DFT results

Compound & Case & Functional & Result \\
\hline
α-cristobalite SiO2(101) with 4.9 single silanols per nm² & reaction O-Ni(C5H5)* + H2O → O-Ni(OH)* + CpH (co-reactant's ligand exchange; following O-H* + NiCp2 → O-Ni(C5H5)* + CpH; the grafted Ni is bonded to one O of the surface), 1.63 nm² cell & r2SCAN+rVV10 & Bader charge of the reacting Ni atom at the transition state 1.23 e; Bader charge of the reacting O atom at the transition state -1.16 e; Bader charge of the reacting H atom at the transition state 0.41 e \\
clean (111) surface of nickel & etch step SF6(g) → 3 F (each on 1 Ni) + SF3 (near the surface, with no covalent bond to it), where the SF3 is held as a cation (SF6 breaking its S-F bond), 0.83 nm² cell & r2SCAN+rVV10 & Bader charge of the reacting Ni atom at the transition state 0.10 e; Bader charge of the reacting S atom at the transition state 3.38 e; Bader charge of the reacting F atom at the transition state -0.61 e \\